Simulation summary

r²SCAN gives carbon on oxygen's site in a stack of monoclinic HfO$_2$(010) sandwiched between TiN(001) electrodes with 7.5 more oxygen atoms per nm² (1.0 Å from the electrode's outer plane at interface 1, at a site bonded to 1 Hf + 1 Ti, 9.4×10¹³ per cm²) (remark: one site in one model; the defect moves or rebonds away from this site; only its sign was checked against measurements) a shift of the metal/oxide barrier for electrons (positive toward higher effective work function) of -0.14 eV.

r²SCAN predicts that H on O's site in a stack of monoclinic ZrO$_2$(010) between TiN(001) electrodes (1.8 Å from the electrode's outer plane at interface 1, at a site bonded to 1 Ti + 2 Zr, 9.2×10¹³ per cm²) (remark: one site in one model; the oxide holds a little charge at the Fermi level; only its sign was checked against measurements) has a shift of the metal/oxide barrier for electrons (positive toward higher effective work function) of -0.06 eV.